Simulation summary

Compound	Symmetry	Theory	Film k at 193 nm	Thin-film refractive index (n) at λ = 193 nm
BiGeSbO5	Cc	r2SCAN+rVV10 with the gap of HSE06, with independent particles	1.04	2.66